Calculated properties

Within r2SCAN meta-GGA, AlGa4Ni3Y2 (No. 115) is found to have an atomic volume of 16.6 A^3/atom.
Within r2SCAN meta-GGA, Ba2LuCmO6 (No. 225) is found to have a calculated VBM–CBM gap of 0.00 eV.
Li4CuNi3O8 (C2/m) was studied in r²SCAN+U, where its effective density of states in the valence band at 300 K equals 6.2e+19 cm⁻³, its splitting between the top valence band and the next same-spin band equals 0.15 eV and its magnitude of the VBM offset between spin channels equals 0.00 eV.
BaGeHfO5 (No. 15) was studied in r2SCAN meta-GGA, where its avg. Bader vol. (Ba) equals 23.5 Å^3, its avg. Bader vol. (Hf) equals 10.1 Å^3, its avg. Bader vol. (Ge) equals 8.1 Å^3 and its avg. Bader vol. (O) equals 15.4 Å^3.
CaIn7Pd5 (No. 44) was studied in r2SCAN meta-GGA, where its Bader partial charge averaged over Ca sites equals 1.41 e, its Bader partial charge averaged over Pd sites equals -0.65 e and its Bader partial charge averaged over In sites equals 0.26 e.
Cu7Y2 (No. 166) was studied in r2SCAN meta-GGA, where its width of the photon-energy range with hyperbolic dispersion equals 0.00 eV and its mean ε2 over 800–2500 nm (interband only, no Drude term) equals 42.
Ca2CuInRh (No. 44) was studied in r2SCAN meta-GGA, where its interband ε2 at 3 eV equals 6.8 and its interband ε2 at 5 eV equals 4.1.
Within r²SCAN+rVV10, C10H13Cl3CoN4 (No. 9) is found to have a VBM offset between the two spin channels of 0.30 eV and an energy separation between the spin-up and spin-down conduction band minima of 0.70 eV.